amorphous In-Ga-Zn-O (In:Ga:Zn = 3:1:2), O atom (neighbours Zn at 1.87 Å (which has 4 O), Ga at 1.97 Å (5 O), In at 2.13 Å (6 O), In at 2.34 Å (7 O)), quenched, defect-free, sample ID 6 by r2SCAN meta-GGA (remark: not checked against measurements; a learned potential made the glass) -> O 1s binding energy shift without final-state effects, relative to the O average in the defect-free film 0.13 eV
low-density amorphous InGaZnO4 (5.53 g/cm³), O atom (bonded to 2 In and 1 Ga; 3.84 Å from the defect) at an O vacancy (charge 0; the missing O was bonded to 4 In; nearest metals In at 2.0 Å, In at 2.1 Å, In at 2.5 Å, In at 2.5 Å and Ga at 3.5 Å) by r2SCAN meta-GGA (remark: not checked against measurements; a learned potential made the glass; with the core hole its sign may differ) -> O 1s binding energy shift without final-state effects, relative to the O average in the defect-free film 0.18 eV, initial-state contribution to the O 1s binding energy shift, referenced to the same atom with no defect present -0.21 eV
amorphous indium-zinc oxide (1:1 In:Zn), O atom (bonded to 3 In and 1 Zn; 2.76 Å from the defect) at an O vacancy holding two H (charge +2; as one H on metal and a hydroxyl; the missing O was bonded to 4 In; nearest metals In at 2.0 Å, In at 2.1 Å, In at 2.4 Å, In at 2.6 Å and In at 3.5 Å) by r2SCAN meta-GGA (remark: not checked against measurements; a learned potential made the glass; without the cell's charged background, about 0.2 eV higher per unit of positive charge; with the core hole its sign may differ) -> O 1s binding energy shift without final-state effects, relative to the O average in the defect-free film 0.03 eV, initial-state contribution to the O 1s binding energy shift, referenced to the same atom with no defect present 0.30 eV
amorphous In-Ga-Zn-O (In:Ga:Zn = 1:3:2), O atom (bonded to 2 Ga and 1 Zn; 3.32 Å from the defect) at an O vacancy (charge +2; the missing O was bonded to 1 Ga and 2 Zn; nearest metals Zn at 2.4 Å, Zn at 2.6 Å, Ga at 2.8 Å, Ga at 3.4 Å and Ga at 3.4 Å) by r2SCAN meta-GGA (remark: not checked against measurements; a learned potential made the glass; without the cell's charged background, about 0.2 eV higher per unit of positive charge; with the core hole its sign may differ) -> O 1s binding energy shift without final-state effects, relative to the O average in the defect-free film 0.33 eV, initial-state contribution to the O 1s binding energy shift, referenced to the same atom with no defect present 0.15 eV